Computed values

r2SCAN+rVV10 gives RbBiMnTe3 (P21/m) a minimum Mn–Te interatomic distance of 2.72 Å, a minimum Bi–Te interatomic distance of 2.98 Å and a minimum Rb–Te interatomic distance of 3.67 Å.
DFT (r2SCAN) predicts that BaSO3 (Pm, monoclinic) has a minimum S–O interatomic distance of 1.54 Å and a minimum Ba–O interatomic distance of 2.78 Å.
DFT (r2SCAN) gives RbKCdPb (Ama2, orthorhombic) a minimum Cd–Pb interatomic distance of 2.85 Å, a minimum K–Pb interatomic distance of 3.82 Å and a minimum Rb–Pb interatomic distance of 3.85 Å.
DFT (r2SCAN) predicts that BaRhPdSi2 (I-4m2, tetragonal) has a minimum Pd–Si interatomic distance of 2.39 Å, a minimum Rh–Si interatomic distance of 2.39 Å and a minimum Ba–Si interatomic distance of 3.49 Å.
DFT (r2SCAN) predicts that Na2Np2HfS6 (C2/m, monoclinic) has a minimum Hf–S interatomic distance of 2.56 Å, a minimum Np–S interatomic distance of 2.78 Å and a minimum Na–S interatomic distance of 2.88 Å.
DFT (r2SCAN) gives CuMnPu2O8 (Cmmm, orthorhombic) a minimum Mn–O interatomic distance of 1.84 Å, a minimum Cu–O interatomic distance of 1.87 Å and a minimum Pu–O interatomic distance of 1.97 Å.
DFT (r2SCAN) gives α-Zr (P63/mmc) a nearest-neighbour spacing d(Zr–Zr) of 3.19 Å.
DFT (r2SCAN) predicts that SmBiW2O9 (Pnma, orthorhombic) has a minimum W–O interatomic distance of 1.77 Å, a minimum Bi–O interatomic distance of 2.22 Å and a minimum Sm–O interatomic distance of 2.31 Å.
DFT (r2SCAN) predicts that YHf2Co3 (P4/mmm, tetragonal) has a minimum Hf–Co interatomic distance of 2.68 Å and a minimum Y–Co interatomic distance of 2.97 Å.
DFT (r2SCAN) predicts that YAgInSn (Pmmm, orthorhombic) has a minimum Ag–In interatomic distance of 3.14 Å and a minimum Y–Sn interatomic distance of 3.14 Å.
r2SCAN+U predicts that MgFeF5 (C2/c, monoclinic) has a minimum Fe–F interatomic distance of 1.89 Å and a minimum Mg–F interatomic distance of 1.92 Å.
r2SCAN+rVV10 predicts that Rb3Bi2Br3Cl6 (P321, trigonal) has a minimum Bi–Cl interatomic distance of 2.58 Å, a minimum Bi–Br interatomic distance of 2.95 Å, a minimum Rb–Br interatomic distance of 3.41 Å and a minimum Rb–Cl interatomic distance of 3.59 Å.
DFT (r2SCAN) gives LiCa2NpO6 (R3) a minimum Np–O interatomic distance of 2.01 Å, a minimum Li–O interatomic distance of 2.13 Å and a minimum Ca–O interatomic distance of 2.32 Å.
DFT (r2SCAN) predicts that TbZn2 (Imma, orthorhombic) has a nearest-neighbour spacing d(Zn–Zn) of 2.55 Å and a minimum Tb–Zn interatomic distance of 3.03 Å.
DFT (r2SCAN) predicts that Ba2Pt3InGa4 (P-4m2, tetragonal) has a minimum Pt–Ga interatomic distance of 2.59 Å, a minimum In–Ga interatomic distance of 2.72 Å and a minimum Ba–Ga interatomic distance of 3.42 Å.
DFT (r2SCAN) predicts that Ca5Pb3 (P63/mcm, hexagonal) has a minimum Ca–Pb interatomic distance of 3.22 Å.